DFT results

Task: estimate the r²SCAN ΔSCF on r²SCAN+rVV10 geometries result for a C atom (in CH3O; bonded to 3 H and O) of reacted MeOH (split into CH3O (on Hf) and H (on O)) on pristine am-HfO2 surface (surface coverage 0.84 nm⁻²) (remark: its lab check passed, but had no case like this; one small patch, and a learned potential made the glass; other products may be lower).
Answer: C 1s core-level binding energy (CLBE, from the surface's pre-adsorption vacuum level, aligned to one measured peak) 291.06 eV

Task: estimate the r²SCAN ΔSCF on r²SCAN+rVV10 geometries result for a C atom (in C5H10O2; bonded to 2 O and C, and to C of the surface) of reacted tBuCOOH (turned into C6H13O2 (with CH3 from the slab, on Si)) on a-SiO2 with 2.1 OSiMe3/nm² and 2.1 OH/nm² (surface coverage 0.69 nm⁻²) (remark: its lab check passed, but had no case like this; one small patch, and a learned potential made the glass; the surface is metastable, as it has a lower form; other products may be lower).
Answer: C 1s core-level binding energy (CLBE, from the surface's pre-adsorption vacuum level, aligned to one measured peak) 292.33 eV